crystal & symmetry & case & theory & remark & surface formation energy [J/m²] \\
\hline
(11-20)-oriented WC-type HfS surface & - & 6.7 Å thick film & HSE06 & doubtful: it includes the strain energy of another functional's geometry & 2.0 \\
(100)-oriented ordered YAs₀.₂Sb₀.₈ surface & #139 & 4.3 Å thick film & PBEsol & - & 1.0 \\
(001)-oriented ordered Zr₀.₅Ti₀.₅N surface & #141 & 8.8 Å thick film & LDA & doubtful: it includes the strain energy of another functional's geometry & 1.8 \\
(11-20)-oriented Ta₂CN surface & #187 & 7.4 Å thick film & r2SCAN+SOC & doubtful: it includes the strain energy of another functional's geometry & 3.0 \\
Au4Sn2Bi3 & C2/m & (100) surface, 11.8 Å film & MS-B86bl & doubtful: it includes the strain energy of another functional's geometry & 0.3 \\
(100)-oriented Rb₂AgAuH₆ surface & #139 & 11.7 Å thick film & MS-PBEl & doubtful: it includes the strain energy of another functional's geometry & 0.1 \\
(10-10)-oriented Hf₅MoN₆ surface & #189 & 9.2 Å thick film & rev-vdW-DF2 & doubtful: it includes the strain energy of another functional's geometry & 2.9 \\
(010)-oriented PdNiGe₂ surface & #11 & 5.3 Å thick film & PBEsol & - & 1.4 \\